DFT results

[r²SCAN+rVV10 shifted to the HSE06 gap] C9H14BrN [P21]: real part of the refractive index for E ∥ b at 589 nm = 1.66, index of refraction at 589 nm along a principal axis tilted 22° from a = 1.73, refractive index n for 589 nm light polarised at 28° to the c axis = 1.80
[DFT-r2SCAN] cubic O1 S3 Zn4 [P-43m, #215]: conduction-band effective mass = 0.21 m_0